Simulation summary

At the r2SCAN level, NiAl (Pm-3m) (in shear on (112) along [11-1], other stresses relaxed) (remark: past the first instability in r2SCAN) shows a distance between the Ni-Al neighbours that the load stretches most (at 35% shear strain) of 2.945 Å.
According to r2SCAN, an O atom (bonded to 3 In; 3.64 Å from the defect) at an O vacancy (charge +2; the missing O was bonded to 2 In and 2 Zn; nearest metals Zn at 2.2 Å, In at 2.5 Å, Zn at 2.6 Å, In at 2.7 Å and Zn at 3.6 Å) in amorphous In-Ga-Zn-O (In:Ga:Zn = 3:1:1) (remark: not checked against measurements; a learned potential made the glass; without the cell's charged background, about 0.2 eV higher per unit of positive charge; with the core hole its sign may differ) has an initial-state O 1s binding-energy shift (relative to its element's mean in the defect-free film) of 0.09 eV and an initial-state O 1s binding-energy shift (relative to the same atom without the defect) of 0.04 eV.